DFT results

| crystal | case | method | remark | harmonic frequency ω of the band's lowest-frequency mode [cm^-1] | upper end of the band's harmonic frequency range [cm^-1] |
|---|---|---|---|---|---|
| (101) surface of α-cristobalite SiO2 with 4.9 Q³ silanols/nm² | band of the Si-O stretch of OH bonded to Si (2 modes per cell) at the reacting site after the step Al-O-H* + Hf(NMe2)4 → Al-O-Hf(NMe2)3* + HNMe2 (earlier: AlMe3 monomer binds at O-H and loses Me as CH4, then H2O replaces the grafted group's Me with OH, releasing CH4 (twice)), 1.6 nm² cell | r2SCAN+rVV10 | such values missed their lab check in r2SCAN+rVV10; the product may have lower forms | 960 | 977 |